Computed values

Within HSE06, LaSm$_{3}$N$_{4}$ in Pm-3m, cubic (remark: doubtful: the cell and its end members may not have kept one structure) is found to have a formation energy referenced to the Fm-3m phases of SmN and LaN of -434.2 meV/atom.